Calculated properties

According to DFT (r2SCAN), TiNbRe2(111) in Fm-3m has a surface energy γ of 3.47 J/m2.